Computed values

Formula & System & Functional & Remark & Specific resistance added to the clean boundary's [fΩ m²] & Specific resistance [fΩ m²] & Mean electron reflection probability [%] & Landauer conductance per area [×10¹⁵ S/m²] \\
\hline
F at the coherent twin boundary of a Σ3 (111)[1-10] symmetric tilt bicrystal of fcc Ir & occupying Ir lattice sites, 3.12 solutes per nm² & r²SCAN + Landauer transport & this method missed its lab check on pure metals' clean boundaries; may not be converged & 0.28 & 0.378 & 41.7 & 1.102 \\